Calculated properties

With r2SCAN, we obtain for the (11-22) surface of Hf-Cu-Sn compound Hf5CuSn3 (P63/mcm, no. 193) a surface formation energy of 1.64 J/m2.

With r²SCAN+rVV10, we obtain for the (103) surface of lithium copper tantalum telluride (LiCu2TaTe4) (P-42m, no. 111) (remark: perhaps lowered by a distortion) a surface formation energy of 0.45 J/m2.

With r2SCAN, we obtain for the (101) surface of calcium copper magnesium oxide (Ca24CuMg7O32) (Fmmm, no. 69) a surface formation energy of 0.74 J/m2.

With r2SCAN, we obtain for the (100) surface of Cu3PSe4 (Pmn21) (remark: may be polar) a surface formation energy of 0.32 J/m2.

With r2SCAN, we obtain for the (11-3) surface of zirconium germanide (Zr5Ge2) (C2/c, no. 15) a surface formation energy of 1.81 J/m2.

Calculations on La32NTe23(101) surface (I-4, no. 82) with r²SCAN+rVV10 yield a surface formation energy of 0.94 J/m2.

Calculations on the (021) surface of CuGa2O2(AsO4) (C2/c) with r2SCAN yield a surface formation energy of 0.56 J/m2.

With r2SCAN, we obtain for the (001) surface of Sr2MgMoO6 (I4/m) a surface formation energy of 1.25 J/m2.

Calculations on the (0001) surface of BSF (P3c1) with r²SCAN+rVV10 yield a surface formation energy of 0.18 J/m2.

With r2SCAN, we obtain for the (110) surface of aluminum tin sulfide (Al2SnS4) (I422, no. 97) a surface formation energy of 0.13 J/m2.

Calculations on A15 Nb3Ir(100) surface with r2SCAN yield a surface formation energy of 2.76 J/m2.

Calculations on the (301) surface of yttrium palladium silicide (YPd2Si) (Pnma, no. 62) with PBEsol yield a surface formation energy of 1.63 J/m2.

Calculations on the (100) surface of Co-Sn compound Co2Sn13 (P-1, no. 2) (non-spin-polarized) with r2SCAN yield a surface formation energy of 0.48 J/m2.

With r²SCAN+U, we obtain for the (100) surface of Ba2FeTaO6 (P4/mmm) a surface formation energy of 1.15 J/m2.

Calculations on the (100) surface of Zr7AgGa2 (P4/mmm) with r2SCAN yield a surface formation energy of 1.69 J/m2.

Calculations on the (20-1) surface of zirconium nickel silicide (Zr8Ni9Si7) (Cm, no. 8) (non-spin-polarized) with r2SCAN yield a surface formation energy of 2.00 J/m2.

With r2SCAN, we obtain for the (110) surface of Zr-Os-Ir-Al compound ZrOsIrAl (F-43m, no. 216) a surface formation energy of 2.46 J/m2.

Calculations on Li3Sb(OH)6Cl2(01-15) surface (R-3m, no. 166) with r2SCAN yield a surface formation energy of 0.29 J/m2.

Calculations on the (011) surface of SrLaZnTaO6 (P21) with r2SCAN yield a surface formation energy of 1.15 J/m2.

With PBEsol, we obtain for the (100) surface of NaSr4O4F (I4/m) a surface formation energy of 0.65 J/m2.

Calculations on rocksaline MgWN2(10-13) surface with r²SCAN+rVV10 yield a surface formation energy of 3.20 J/m2.

Calculations on SrPbGaTaO6(01-12) surface (R3, no. 146) with r2SCAN yield a surface formation energy of 1.08 J/m2.

Calculations on the (10-12) surface of titanium molybdenum carbide (TiMo3C4) (P-3m1, no. 164) with r2SCAN yield a surface formation energy of 2.23 J/m2.

Calculations on the (001) surface of Hf3NiPt2 (Pnma) (no spin) with r2SCAN yield a surface formation energy of 1.86 J/m2.

With r2SCAN, we obtain for Ca8Hf3GeO16(21-1) surface (P21/m, no. 11) (another cut of the same face) a surface formation energy of 0.97 J/m2.

Calculations on BiCu2SbS4(111) surface (Cm, no. 8) with r²SCAN+D4 yield a surface formation energy of 0.42 J/m2.

With r2SCAN, we obtain for Zr3Sb2N2(0001) surface (R-3m, no. 166) a surface formation energy of 0.05 J/m2.

With r2SCAN, we obtain for ScAlO3 perovskite(121) surface (Pnma, no. 62) a surface formation energy of 1.67 J/m2.

Calculations on the (10-12) surface of Li-La-Ru-Pd compound Li3La3RuPd2 (P-62m, no. 189) with r²SCAN+rVV10 yield a surface formation energy of 0.90 J/m2.

Calculations on Hg2CdTe2S(110) surface (Cmc21, no. 36) with r²SCAN+rVV10 yield a surface formation energy of 0.28 J/m2.

Calculations on the (10-1) surface of zirconium titanium carbide (Zr2TiC3) (C2/m, no. 12) with r2SCAN yield a surface formation energy of 1.67 J/m2.

With r2SCAN, we obtain for Zr12PtC8Bi8(0001) surface (R-3m, no. 166) a surface formation energy of 0.37 J/m2.